DFT results

a free-standing (101) film of 6 cation layers cut from anatase (I41/amd) TiO2, 2×1 cell, bare
functional: PBEsol on r2SCAN+rVV10 geometries
remark: not checked against measurements; these methods wrongly put other TiO2 phases below rutile
energy with the rutile-structured bulk (P42/mnm) taken as zero: 57.0 meV per cation
total energy of the uncleaved crystal relative to that of bulk rutile (space group P42/mnm): -63.4 meV per cation